Calculated properties

HSE12 gives a (10-10) film of Zr2NiZn3 (about 9 Å thick (on the ordered crystal's own axes), with Li for the outermost Zn) a computed Eg of 0.00 eV.

TM predicts that SrPt₂GaAl (100) (No. 119) (6.3 Å film) has a computed Eg of 0.00 eV.

HSEsol gives NbMo2Se6 (Cm) a computed Eg of 0.00 eV.

r2SCAN predicts that AuCu₃In (001) (No. 74) (6.4 Å film) has a computed Eg of 0.00 eV.

rMS-RPBEl predicts that In₂Ag₂Au₂BiSb (No. 38) has a computed Eg of 0.00 eV.

HSE06 predicts that Zr₂PtPdGa₂ (11-20) (No. 187) (6.7 Å film) has a computed Eg of 0.00 eV.

HSE06 gives Rb₅H₃Cl₂ (010) (No. 12) (8.7 Å film) (remark: doubtful: the cells may differ in a second way, such as a distortion that only some of them made, so their differences needn't come from the stated change) a computed Eg of 3.55 eV.

PBEsol predicts that ScVP₂O₈ (No. 12) (remark: doubtful: the gap is so narrow that the bands may be crossed or inverted) has a computed Eg of 0.10 eV.

HSE06 predicts that a slab model of the (100) surface of CeCoGe₃ (about 11 Å thick) has a computed Eg of 0.00 eV.

HSE06 predicts that CrIr₄ (No. 87) has a computed Eg of 0.00 eV.

HSEsol predicts that MgNi₂Cu₃ (0001) (No. 166) (12.5 Å film) has a computed Eg of 0.00 eV.

HSE06+D3(BJ) predicts that a sheet of VTe2 (R3m) (1 layer) has a computed Eg of 0.63 eV.

PBEsol+DMFT predicts that NiTa₂O₆ (001) (No. 136) (4.5 Å film) has a computed Eg of 2.90 eV.

TASK gives the (11-20) surface of Li2Ba2SbBi (P-6m2) (7.4 Å film) a computed Eg of 1.52 eV.

r2SCAN gives CuBSe₂ (010) (No. 33) (7.3 Å film) a computed Eg of 1.68 eV.

HSE06 predicts that Ti₃Mo₅ (No. 12) has a computed Eg of 0.00 eV.

HSE06 gives Fe₃CoPt₄ (110) (No. 123) (3.8 Å film) a computed Eg of 0.00 eV.

M06-2X gives MgCN₂ (No. 122) a computed Eg of 7.38 eV.

r2SCAN+SOC predicts that fluorite-type PtSn₂ (110) (No. 225) (9.1 Å film) has a computed Eg of 0.00 eV.

HSE06 gives TiPt₂Al₄ (11-20) (No. 166) (10.7 Å film) a computed Eg of 0.00 eV.

HSE06 predicts that Si₈Ge₅CSn₂ (No. 6) has a computed Eg of 0.00 eV.

revTPSS predicts that PtSbAs (001) (No. 198) (9.3 Å film) has a computed Eg of 0.00 eV.

HSE12s predicts that PbTi₂O₅ (100) (No. 59) (7.4 Å film) has a computed Eg of 4.52 eV.

HSE03 gives Ca₃SnSe₄ (110) (No. 123) (8.8 Å film) a computed Eg of 1.21 eV.

HSE06 gives an atomically thin sheet of PdGeS₃ (No. 36) (3 layers) (remark: doubtful: the cell may not be fully relaxed) a computed Eg of 1.72 eV.

r2SCAN+SOC predicts that Hf₂PdH₂ (101) (No. 139) (12.2 Å film) has a computed Eg of 0.00 eV.

rMS-RPBEl gives Sc₂AgGa₂ (010) (No. 12) (4.2 Å film) a computed Eg of 0.00 eV.

HSE06 gives ordered Ga₀.₂₅Al₀.₇₅As₀.₂₅Sb₀.₇₅ (No. 156) a computed Eg of 0.20 eV.

HSEsol gives a slab model of the (001) surface of Zr₃As₂ (about 10 Å thick) a computed Eg of 0.00 eV.

AM05 predicts that a slab model of the (101) surface of MnFe₂Al₃ (about 8 Å thick ({310} on the underlying cubic axes), with Ga for the outermost Al) has a computed Eg of 0.00 eV.

HSE06 predicts that TaIrSi (110) (No. 62) (6.5 Å film) has a computed Eg of 0.00 eV.

BEEF-vdW predicts that ordered CdSnSe₀.₅STe₀.₅ (No. 99) has a computed Eg of 0.00 eV.